Computed values

According to DFT (PBEsol), MgInBr2Cl (P4/mmm) has a calculated band gap of 2.59 eV.